DFT results

Formula, Space group, Case, Functional, Remark, Result
hydrogenated amorphous silicon carbonitride (SiCN:H) with 39% H (modelled as Si36N22C28H54), -, "reaction Si-C + H2 → Si-H + H-C of one molecule with one Si-C bond, at one 1.89 Å bond picked for a low product, with the attacked Si bonded to 1 H, 1 N and 2 C, and the leaving C to 1 H and 3 Si at angles of 90°, 110° and 146° to the bond, in the product", r²SCAN+rVV10, the glass is a bond-switching model, Bader atomic charge Q of the attacked silicon centre 2.80 e; net atomic charge of the leaving C from Bader analysis -1.41 e; Bader effective charge of the attacking H atom from the molecule -0.68 e; partial charge (Bader) on the transferred H 0.00 e
quartz (SiO2), "P3_221, No. 154", "point defect Cd_Si, lowest-energy structure taken separately for each charge", HSEsol, not checked against measurements, "E(-/2-) - E_VBM 3.05 eV; d(ET − EV)/dp, -1/-2 level -15 meV/GPa; rate of change with pressure of EC − ET for the (-1/-2) level 119 meV/GPa"
wurtzite AlN, -, "Sn_Al–Va_Al center, most stable configuration on the diffusion path", HSE06, a rival form or path lies close; not checked against measurements, "relaxation volume in charge state -2 with the Fermi level at the valence band maximum 12.2 Å^3; relaxation volume of the defect with charge -2, electron chemical potential at the CBM -1.8 Å^3"
amorphous InGaZnO4, -, "O atom (bonded to 2 In, 1 Ga and 1 Zn; 3.48 Å from the defect) at interstitial H (charge +1; as a hydroxyl; nearest metals Zn at 2.3 Å, Zn at 2.4 Å, Zn at 2.5 Å, In at 2.5 Å and In at 2.7 Å)", r2SCAN, "not checked against measurements; a learned potential made the glass; without the cell's charged background, about 0.2 eV higher per unit of positive charge; with the core hole its sign may differ", "initial-state contribution to the O 1s binding energy shift from the average over O atoms in the defect-free film 0.35 eV; initial-state contribution to the O 1s binding energy shift, referenced to the same atom with no defect present 0.14 eV"
gas-phase dissociation GaCpMe → GaMe + Cp, -, -, B2GP-PLYP-D3(BJ)//ωB97X-D3(BJ), not checked against measurements, bond dissociation energy at 0 K 1.33 eV
amorphous In-Ga-Zn oxide (In:Ga:Zn = 3:1:2), -, "O atom (bonded to 2 In and 2 Zn; 3.76 Å from the defect) at interstitial H (charge +1; as a hydroxyl; nearest metals In at 2.6 Å, In at 2.7 Å, Ga at 2.9 Å, In at 3.0 Å and Ga at 3.1 Å)", r2SCAN, such values missed their lab check; a learned potential made the glass, ¹⁷O quadrupolar coupling constant C_Q -1.20 MHz; quadrupole asymmetry parameter η 0.66
reaction Ag(N2)(g) → Ag(g) + N2(g), -, -, B2GP-PLYP-D3(BJ)//ωB97X-D3(BJ), not checked against measurements, bond dissociation energy at 0 K 0.02 eV
amorphous Ga-Zn oxide (Ga:Zn = 5:1), -, "Ga atom (bonded to 5 O; to 4 O without the defect; 2.56 Å from the defect) at interstitial H (charge -1; as a hydroxyl; nearest metals Ga at 2.6 Å, Zn at 2.7 Å, Ga at 3.1 Å, Ga at 3.2 Å and Ga at 3.3 Å)", r2SCAN, "not checked against measurements; a learned potential made the glass; metals trap two of the electrons, and in HSE06 such forms are almost never as stable as charge +1; includes a lasting rearrangement of the glass; without the cell's charged background, about 0.2 eV higher per unit of positive charge; with the core hole its sign may differ", "initial-state contribution to the Ga 1s binding energy shift from the average over Ga atoms in the defect-free film -0.47 eV; initial-state contribution to the Ga 1s binding energy shift, referenced to the same atom with no defect present -0.74 eV"
gas-phase dissociative ionization e⁻ + Ru(EtCp)Et(CO) → RuEt(CO) + EtCp⁺ + 2 e⁻, -, -, r²SCAN-D4//ωB97X-D3(BJ), not checked against measurements; a ground state's spin is unsure, "Eth (thermochemical, 0 K) 11.72 eV"
oxygen vacancy near the a-Al2O3/a-In3GaZn2O8 interface, -, "layer: amorphous Al2O3, distance from interface 2: 2.1 Å, bonded atoms: 2 Al", HISS, one site in one model; one charge is only metastable; not converged with the cell's size; a lower structure may be missing; the same calculation in HSE06 missed its lab check, defect level (+2/+1) above EV of a-In3GaZn2O8 4.71 eV; defect level (+2/0) above EV of a-In3GaZn2O8 3.89 eV
Ta, "Im-3m, No. 229", substitutional Mo on the Ta site at the maximum of the generalized stacking fault energy (GSFE) curve for 1/2[1-11] slip on the (110) plane, RPBE on r²SCAN geometries, not checked against measurements, "ΔE_seg (site adjacent to the fault plane, nearest position, negative = segregation favored) 0.199 eV; segregation energy at the lowest-energy site near the fault (negative = bound) 0.003 eV"
formation of Cl* and H* from HCl* on the Si-terminated IrSi(011) slab (bulk lattice parameters b < a < c), -, -, optB88-vdW//rev-vdW-DF2, not checked against measurements, "reaction energy relative to isolated adsorbed species, without coadsorbate interactions -1.33 eV"
niobium-doped 2H-MoSe2 (P63/mmc) at a doping concentration of 2.0×10²¹ cm⁻³ (12.5% of Mo sites), -, "layered bulk crystal, periodic neutral dopants, pristine r2SCAN+rVV10 cell, no SOC", TASK on r²SCAN+rVV10 geometries, not checked against measurements, doping-induced valence band edge shift (aligned at the host cores) 0.193 eV; unfolded weight at the valence band edge Ev 91 %; percentage contribution of niobium to the valence band maximum (VBM) 10 %; valence band edge spin splitting (minority minus majority) 0.045 eV; ΔEC on doping (host-core aligned) 0.087 eV; Bloch spectral weight of the CB edge 92 %
alpha-MoSi2, I4/mmm, Ge on Mo's site, RPBE, not checked against measurements, V_rel 9.3 Å^3; rate of change of formation energy with (001) in-plane biaxial tensile strain -229 meV/%; strain derivative of the defect formation energy under uniaxial tension along [100] -86 meV/%
Bi2Ge3Te6, "R3m, No. 160", -, r2SCAN, "without dispersion, so weakly bound layers or chains may lie too far apart", lattice parameter a (hexagonal setting) 4.262 Å; cell dimension c referred to hexagonal axes 66.440 Å
a free-standing (001) film of 6 cation layers cut from polar orthorhombic (Pca21) ZrO2, -, "polar axis c, in-plane lattice relaxed, with areas as cut, with 1 × (OH⁻ added on the positive face and H⁺ added on the negative face) per 27 Å² cell", HSE06 on r²SCAN+rVV10 geometries, not checked against measurements; sensitive to the arrangement of H; the k-mesh can miss a band edge, ionisation energy EI on the P+ side 7.20 eV; ionization energy (IE) at the face with negative polarization charge 7.14 eV; EA of the positively polarized surface 2.30 eV; electron affinity (EA) on the face with negative polarisation charge 2.25 eV; calculated energy gap (counting any surface states) 4.89 eV
CHC(CF3)O adsorbed on the Ir (211) facet, -, -, r²SCAN+rVV10//rev-vdW-DF2, the same calculation in rev-vdW-DF2 missed its lab check, "ΔE_form (ref. CH4(g), H2O(g), HF(g), H2(g)) 4.30 eV"
gas-phase reaction Mn(CF3)(CO)5 → Mn(CO)5 + CF3, -, -, r²SCAN-D4//PBE0-D3(BJ), -, BDE_298 214.9 kJ/mol
"Si0.5Ge0.5(100)-(2×1), with one H on each dimer atom", -, "band of the Ge-H stretch of GeH bonded to three Si (one mode per cell) at the reacting site before the step Si-H* + MoO2Cl2 → Si-MoO2Cl* + HCl, 1.2 nm² cell", rev-vdW-DF2, not checked against measurements; one random arrangement of the alloy, infrared band strength per cell for out-of-plane polarisation 31 km/mol
Ru, "P6_3/mmc, No. 194", "free-standing (0001) slab, 1.71 nm thick,, 8 layers of atoms, upper face decorated with ordered nitrogen adatoms (7.9 nm⁻²), J ∥ [11-20], T = 300 K", RPBE on rescaled r²SCAN geometries, not checked against measurements, ballistic conductance per unit width for a Fermi level shift of -0.2 eV 25.7 G₀/nm; ballistic conductance per unit width for a Fermi level shift of -0.1 eV 26.0 G₀/nm; ballistic conductance per unit width for a Fermi level shift of +0.1 eV 27.2 G₀/nm; ballistic conductance per unit width for a Fermi level shift of +0.2 eV 29.4 G₀/nm
*SiClI → *SiCl + *I on NbSi2(10-12) (Si-terminated), -, -, optB88-vdW//rev-vdW-DF2, the same calculation in rev-vdW-DF2 missed its lab check; the saddle has no imaginary mode on a rigid slab; the surface itself rearranges; the top lies below the separated reactants or products, Ea from the adsorbed reactant -0.04 eV
SiCl2F2(a) → SiClF2(a) + Cl(a) on NiSi(111)-Ni/Si, -, -, harmonic transition-state theory on RPBE//rev-vdW-DF2, -, "log10 kb (s⁻¹ per site, unit coverages) at 300 °C -4.3; log10 of the reactive uptake coefficient per gas-surface collision at T = 300 °C -12.2"
CH3CCC(CH3)O adsorbed on Al/Rh-terminated RhAl(110), -, -, detailed balance with unit sticking on optB88-vdW//rev-vdW-DF2, the same calculation in rev-vdW-DF2 missed its lab check on binding energies, log10(k_des/s⁻¹) at 200 °C -9.3; log10(k_des/s⁻¹) at 300 °C -4.2; log10(k_des/s⁻¹) at 400 °C -0.7
gas-phase reaction ZnH(NiPr2) → Zn + HNiPr2, -, -, ωB97M-V//PBE0-D3(BJ), not checked against measurements, enthalpy change of the reaction at 298 K 1.9 kJ/mol; G(products) − G(reactants) at 298 K and 1 bar -33 kJ/mol; G(products) − G(reactants) at 500 K and 1 bar -58 kJ/mol; G(products) − G(reactants) at 700 K and 1 bar -82 kJ/mol
gaseous HfH2F2, -, name: difluorodihydridohafnium, binary-encounter-Bethe (BEB) theory on Hartree-Fock orbitals with an ωB97M-V threshold, not checked against measurements; Hartree-Fock's electronic state may differ from DFT's, total cross section for ionization by electron impact at 100 eV 6.29 Å²; total cross section for ionization by electron impact at 200 eV 5.42 Å²; total cross section for ionization by electron impact at 500 eV 3.43 Å²; total cross section for ionization by electron impact at 1000 eV 2.15 Å²
"indium gallium oxide (amorphous, 3 In per 1 Ga)", -, "O atom (neighbours In at 2.07 Å (which has 4 O), In at 2.15 Å (6 O), In at 2.20 Å (6 O); 2.83 Å from the defect) at an O vacancy (charge 0; the missing O was bonded to 2 In and 1 Ga; nearest metals Ga at 1.6 Å, In at 2.0 Å, In at 2.2 Å, Ga at 3.0 Å and In at 3.5 Å), spectrum broadened by 1 eV, photon energies calibrated using the experimental ZnO peak", LAK with a full core hole on r²SCAN geometries, not checked against measurements; a learned potential made the glass, "O K-edge XANES peak height (absolute cross section, peak 1 of 3) 1.10 Mb; oxygen K-edge photoabsorption cross section at peak 2 of 3 0.45 Mb; peak absorption cross section σ_peak at the oxygen K edge (3rd peak out of 3) 0.46 Mb"
normal spinel Al2MgO4, -, point defect Ga_Al, DD-RSH-CAM, this charge state isn't settled, "r_min(Ga–O), charge state q = -2 2.17 Å; off-center displacement of Ga (charge state -2) 0.28 Å"
clean (110) facet of Mo, -, "full inhibitor layer of (dimethylamino)dimethyl(octyl)silane (bound by SiMe2(nOct)(NMe2) → SiC12H28N* + ½ H2), A = 1.54 nm², θ = 2.6 molecules nm⁻²", r²SCAN+rVV10, this method missed its lab check on layers' densities and losses, "mean reaction energy, ΔE_rxn, per molecule -1.48 eV; reaction energy for re-adsorption of the most weakly bound molecule -0.92 eV"
gas-phase electron-impact dissociative ionization TiCl3(OCH2CF3) + e⁻ → Cl⁺ + TiCl2(OCH2CF3) + 2e⁻, -, -, PBE0-D3(BJ)//ωB97X-D3(BJ), not checked against measurements, "Eth (thermochemical, 0 K) 16.86 eV"
a 3-atom Pt cluster on W(110), -, unreacted with the surface, PBEsol, the same calculation in r2SCAN+rVV10 missed its lab check, energy of the heaped or upright form less the flat-lying form 2.66 eV
"indium zinc oxide (amorphous, 1 In per 1 Zn)", -, "O atom (neighbours Zn at 2.03 Å (which has 4 O), In at 2.09 Å (5 O), In at 2.23 Å (6 O); 2.93 Å from the defect) at an O vacancy (charge +1; the missing O was bonded to 3 In; nearest metals In at 1.9 Å, In at 2.1 Å, In at 2.7 Å, Zn at 3.0 Å and Zn at 3.3 Å)", LAK on r²SCAN geometries, not checked against measurements; a learned potential made the glass; this form is never the stable one in HSE06, ¹⁷O isotropic hyperfine coupling constant -37.9 MHz; ¹⁷O HFC tensor principal value of least magnitude -25.1 MHz; ¹⁷O hyperfine principal value (intermediate in magnitude) -25.6 MHz; largest-magnitude ¹⁷O A-tensor principal component -62.9 MHz
"pyridine adsorbed on fluorinated rutile SnO2(110), with 4.7 terminal F and 4.7 bridging F per nm²", -, "coverage 0.78 per nm², intact", r²SCAN+rVV10, -, "Bader charge on the adsorbate (net, positive for electron loss) 0.26 e; adsorption-induced vacuum level shift -1.61 eV"